Task: estimate the TASK result for ZrSn2S4Se2 (space group Cm) (+1.6% uniaxial strain along [010]).
Answer: m_e* 0.77 m0

Task: estimate the DFT (LDA) result for hexagonal ZnTe (space group P6_3mc) (+2% strain applied along the [11-20] axis).
Answer: m_e* 0.08 m0
In the lab, unstrained ZnTe (F-43m) shows an electron mass of 0.12 m_e (weighted average over directions).

Task: estimate the r2SCAN+D3(BJ) result for 1T-HfS2 (space group P-3m1) (-1% uniaxial strain along [0001]).
Answer: m_e* 0.62 m0

Task: estimate the rMS-RPBEl result for NaN3 (space group R-3m).
Answer: m_e* 1.56 m0